Task: estimate the r2SCAN+U result for monoclinic bismuth cobalt palladium oxide (Bi2CoPdO6) [P2_1/c].
Answer: electron density of states mass 2.5 m_e, effective density of conduction states at 300 K 1e+20 per cm³, distance to the next conduction band of its spin 0.00 eV, hole mass 2.5 m_e, hole density of states mass 3.5 m_e and effective density of valence states at 300 K 1.6e+20 per cm³

Task: estimate the r2SCAN+rVV10 result for orthorhombic C12H14Cl2N2 [Pnnm].
Answer: mean Bader charge (C) 0.20 e, mean Bader charge (H) 0.13 e, mean Bader charge (N) -1.34 e and mean Bader charge (Cl) -0.79 e

Q: What does r2SCAN+U give for tetragonal Rb2CuCl2F2 [I4/mmm]?
A: The electrons per atom (filled shells, F 2p) is 5.8 and the band centre from the valence band top (filled shells, F 2p) is -1.91 eV.

Task: estimate the r2SCAN meta-GGA result for orthorhombic lead manganese fluoride (Pb2MnF11) [Ibam].
Answer: volume 14 Å³ per atom

Q: What does r2SCAN meta-GGA give for tetragonal Y-Mg-In compound Y5Mg4In [P4/mmm]?
A: The resistivity times mean free path along worst axis is 40.0 ×10⁻¹⁶ Ω m² and the spin polarisation of current is 2 %.

Q: What does r2SCAN meta-GGA give for La6TaO12 [R-3]?
A: The resistivity times mean free path along worst axis is 176 ×10⁻¹⁶ Ω m² and the spin polarisation of current is -100 %.

Q: What does r2SCAN meta-GGA give for monoclinic strontium silver germanide (Sr2AgGe2) [C2/m]?
A: The mean interband ε2 from 800 to 2500 nm is 10.

Task: estimate the r2SCAN meta-GGA result for monoclinic Ca-Ag-Al compound Ca2Ag3Al2 [C2/m].
Answer: quadrupole coupling size (Al) 2.40 MHz and highest NQR line (Al) 0.706 MHz

Q: What does r2SCAN meta-GGA give for hexagonal BaLa4Si3O13 [P6_3]?
A: The electrons per atom (filled shells, Si 3p) is 0.9, the band centre from the valence band top (filled shells, Si 3p) is -3.70 eV, the electrons per atom (filled shells, O 2p) is 5.0 and the band centre from the valence band top (filled shells, O 2p) is -2.01 eV.

Task: estimate the r2SCAN meta-GGA result for tetragonal Hf-Zr-Ti-Ag compound HfZrTiAg [P4mm].
Answer: field gradient Vzz (Hf) 5.98 ×10²¹ V/m², field gradient's asymmetry (Hf) 0.00, quadrupole coupling size (Hf) 488 MHz, highest NQR line (Hf) 104 MHz, field gradient Vzz (Zr) -2.07 ×10²¹ V/m² and field gradient's asymmetry (Zr) 0.00

Q: What does r2SCAN+U give for orthorhombic magnesium manganese oxide (Mg3MnO4) [Cmmm]?
A: The elastic constant (C44) is 129 GPa, the elastic constant (C55) is 90.0 GPa and the elastic constant (C66) is 131 GPa.

Task: estimate the r2SCAN meta-GGA result for Mn2SnS4 [P2/m].
Answer: formation energy -0.7 eV per atom

Q: What does r2SCAN meta-GGA give for monoclinic Sc-Zn-Ga compound Sc8ZnGa2 [C2/m]?
A: The largest spin moment within a sphere is 0.25 μB.

Q: What does r2SCAN meta-GGA give for Zr4Pt2O [Fd-3m]?
A: The interband ε2 (0.5 eV) is 56, the interband ε2 (0.75 eV) is 37, the interband ε2 (1 eV) is 32, the interband ε2 (1.25 eV) is 28, the interband ε2 (1.5 eV) is 25 and the interband ε2 (2 eV) is 19.

Task: estimate the r2SCAN meta-GGA result for cubic scandium zinc carbide (Sc3Zn3C) [Fd-3m].
Answer: permittivity at 633 nm (ε1) -3.4 and permittivity at 633 nm (ε2) 18

Task: estimate the r2SCAN meta-GGA result for tetragonal Ag-In compound AgIn5 [P4/mmm].
Answer: nearest neighbours (Ag–In) 3.01 Å and nearest neighbours (In–In) 3.28 Å

Task: estimate the r2SCAN meta-GGA result for Nb3Ru [Fm-3m].
Answer: permittivity at 633 nm (ε1) -9.9 and permittivity at 633 nm (ε2) 32

Task: estimate the r2SCAN meta-GGA result for orthorhombic Zr-Rh-Zn compound ZrRhZn2 [Pmmn].
Answer: permittivity at 633 nm (ε1) 3.4 and permittivity at 633 nm (ε2) 25

Task: estimate the r2SCAN+rVV10 result for rhombohedral La6SeCl8 [R-3].
Answer: nearest neighbours (La–Cl) 2.87 Å and nearest neighbours (La–Se) 2.95 Å

Q: What does r2SCAN shifted to the HSE06 gap give for orthorhombic MgSi2B12 [Pnma]?
A: The refractive index at 589 nm (along a) is 2.93, the refractive index at 589 nm (along b) is 2.95 and the refractive index at 589 nm (along c) is 2.95.

Q: What does r2SCAN meta-GGA give for monoclinic yttrium silver germanide (Y2AgGe) [P2_1/m]?
A: The nearest neighbours (Ag–Ge) is 2.81 Å, the nearest neighbours (Y–Ag) is 3.01 Å and the nearest neighbours (Y–Ge) is 3.02 Å.

Task: estimate the r2SCAN meta-GGA result for triclinic lanthanum gadolinium oxide (La5Gd3O12) [P1].
Answer: electron density of states mass 0.55 m_e, effective density of conduction states at 300 K 1e+19 per cm³, distance to the next conduction band of its spin 0.28 eV, distance to the conduction bottom of the other spin 0.03 eV, hole mass 7.6 m_e and hole density of states mass 6.0 m_e

Q: What does r2SCAN meta-GGA give for monoclinic Mg-Ir-Ga compound Mg3Ir2Ga7 [C2/c]?
A: The mean Bader charge (Mg) is 1.59 e, the mean Bader charge (Ir) is -2.03 e and the mean Bader charge (Ga) is -0.10 e.

Task: estimate the r2SCAN meta-GGA result for monoclinic rhodium iridium germanide (Rh2IrGe4) [C2/m].
Answer: absorption of a small sphere in water (400 to 700 nm) 12 μm²/μm³ and absorption of a small sphere in water (700 to 1350 nm) 5.0 μm²/μm³

Q: What does r2SCAN+U give for rhombohedral CoW3(PO4)6 [R3]?
A: The electrons per atom (filled shells, Co 3d) is 7.1, the band centre from the valence band top (filled shells, Co 3d) is -2.12 eV, the electrons per atom (filled shells, W 5d) is 3.2, the band centre from the valence band top (filled shells, W 5d) is -6.29 eV, the electrons per atom (filled shells, P 3p) is 1.0 and the band centre from the valence band top (filled shells, P 3p) is -6.87 eV.

Task: estimate the r2SCAN meta-GGA result for monoclinic La-Co-Ag-Ga compound La2CoAgGa [P2_1/m].
Answer: shear modulus 14.9 GPa, Young's modulus 39.6 GPa, Poisson ratio 0.33, density 6.98 g/cm³, hydrostatic bulk modulus 30.9 GPa and universal anisotropy index 1.4

Q: What does r2SCAN meta-GGA give for orthorhombic tantalum vanadium carbide (TaV2C) [Cmcm]?
A: The volume is 12 Å³ per atom.

Task: estimate the r2SCAN meta-GGA result for trigonal BaCe(AsO4)2 [P-3].
Answer: hole mass (in the ab plane) 4.9 m_e and hole mass (along c) 4.4 m_e

Q: What does r2SCAN meta-GGA give for HfPd5Sb [P4/mmm]?
A: The states at the Fermi level is 0.30 per eV per atom.

Task: estimate the r2SCAN+rVV10 result for monoclinic CsRbSnTe2Se [C2/m].
Answer: electrons per atom (filled shells, Cs 5p) 6.0, band centre from the valence band top (filled shells, Cs 5p) -8.07 eV, electrons per atom (filled shells, Rb 4p) 6.0, band centre from the valence band top (filled shells, Rb 4p) -10.83 eV, electrons per atom (filled shells, Sn 5s) 1.3 and band centre from the valence band top (filled shells, Sn 5s) -7.72 eV

Q: What does r2SCAN+rVV10 give for AuSnS2 [R-3m]?
A: The colour CIELAB (L*) is 61, the colour CIELAB (a*) is 1, the colour CIELAB (b*) is 7 and the colour CIELAB (C*) is 7.

Q: What does r2SCAN meta-GGA give for trigonal ytterbium manganese arsenide (YbMn2As2) [P-3m1]?
A: The nearest neighbours (Mn–As) is 2.52 Å and the nearest neighbours (Yb–As) is 2.97 Å.